{"compound": "Ag1 Ga2 Pd1 Sr1", "space_group": "I-4m2, No. 119", "method": "DFT (r2SCAN)", "interband imaginary permittivity ε″ at 0.5 eV": 61, "interband imaginary permittivity ε″ at 0.75 eV": 34, "interband imaginary permittivity ε″ at 1 eV": 28, "interband imaginary permittivity ε″ at 1.25 eV": 24, "interband imaginary permittivity ε″ at 1.5 eV": 18, "interband imaginary permittivity ε″ at 2 eV": 11}
{"compound": "ZrRh3In2", "space_group": "Cmmm", "method": "DFT (r2SCAN)", "interband imaginary permittivity ε″ at 3 eV": 16, "interband imaginary permittivity ε″ at 5 eV": 12}